r2SCAN+rVV10 run on HfO2:Y (Pca2₁, 6.25% cation-site substitution, 1.56% of O sites vacant for charge balance), (111) film, -1% epitaxial strain, one Hf30Y2O63 SQS supercell finished: avg. polar displacement of anions vs. ideal fluorite lattice sites = 0.277 Å, (σxx + σyy)/2 with z along the plane normal, tensile positive = -3.7 GPa
r2SCAN+rVV10 run on Hf0.5Zr0.5O2 (polar orthorhombic, Pca2_1) with La on 6.25% of cation sites and O-site vacancies of which 1.56% of O sites are compensating and 3.12% uncompensated, stress-free, Hf15Zr15La2O61 SQS supercell, one configuration finished: avg. polar displacement of anions vs. ideal fluorite lattice sites = 0.286 Å
r2SCAN+rVV10 run on HfO2:La (Pca2₁, 6.25% cation-site substitution, 1.56% of O sites vacant for charge balance), (001) film, +1% epitaxial strain, one Hf30La2O63 SQS supercell finished: avg. polar displacement of anions vs. ideal fluorite lattice sites = 0.266 Å